First-principles data

Q: What does vdW-DF2 give for WGeSi (No. 107) (ε<sub>biax</sub> = +1.5% in the (100) plane)?
A: The mean density of states in a window of roughly ±0.2 eV centred on E<sub>F</sub> is 0.213 states/eV per atom and the average Fermi velocity is 4.644 10⁵ m/s.

Q: What does PBE give for ZrRuSi (P-62m) (-1% biaxial strain in the (0001) plane)?
A: The mean density of states in a window of roughly ±0.2 eV centred on E<sub>F</sub> is 0.451 states/eV per atom, the energy relative to the unstrained structure is 3.035 meV per atom and the average of the two in-plane principal stresses (tension taken as positive) is -3.062 GPa.

Task: estimate the LDA result for TiTaSiGe (Pmm2) (-2% uniaxial strain along [010]).
Answer: mean density of states in a window of roughly ±0.2 eV centred on E<sub>F</sub> 0.512 states/eV per atom

Task: estimate the LDA result for ScTaMo2 (P2/m) (+1% biaxial strain in the (001) plane).
Answer: mean density of states in a window of roughly ±0.2 eV centred on E<sub>F</sub> 1.014 states/eV per atom and average Fermi velocity 4.007 10⁵ m/s

Q: What does PBE give for Nb3W4 (Cm) (+1.5% shear strain between [010] and [001]) (remark: doubtful: the differences between the cells may be largely numerical noise or rounding)?
A: The mean density of states in a window of roughly ±0.2 eV centred on E<sub>F</sub> is 0.547 states/eV per atom.

Task: estimate the PBE result for Mn2FeNi (P4/mmm) (-2.25% uniaxial strain along [110]).
Answer: mean density of states in a window of roughly ±0.2 eV centred on E<sub>F</sub> 0.977 states/eV per atom, spin polarisation near the Fermi level 31.41 %, maximum site-projected spin moment 3.507 μ_B, energy relative to the unstrained structure 4.581 meV per atom and uniaxial stress (tension positive) -5.172 GPa

Q: What does r2SCAN+rVV10 give for Ti<sub>2</sub>ZrSi<sub>2</sub>Ge (No. 65) (P = 15 GPa)?
A: The mean density of states in a window of roughly ±0.2 eV centred on E<sub>F</sub> is 0.453 states/eV per atom.

Task: estimate the LDA result for MoReS<sub>2</sub>Te<sub>2</sub> (No. 156) (ε<sub>biax</sub> = +1% in the (0001) plane).
Answer: mean density of states in a window of roughly ±0.2 eV centred on E<sub>F</sub> 0.434 states/eV per atom

Q: What does r2SCAN give for AlMoTiC (No. 164)?
A: The mean density of states in a window of roughly ±0.2 eV centred on E<sub>F</sub> is 0.293 states/eV per atom.

Q: What does PBE give for SrNaIn2 (Fm-3m)?
A: The mean density of states in a window of roughly ±0.2 eV centred on E<sub>F</sub> is 0.534 states/eV per atom and the average Fermi velocity is 7.929 10⁵ m/s.

Task: estimate the PBE+U+D3(BJ) result for CuAlO2 (P4/mmm).
Answer: mean density of states in a window of roughly ±0.2 eV centred on E<sub>F</sub> 0.113 states/eV per atom

Q: What does PBE give for Co<sub>6</sub>WTa (No. 187)?
A: The mean density of states in a window of roughly ±0.2 eV centred on E<sub>F</sub> is 0.924 states/eV per atom.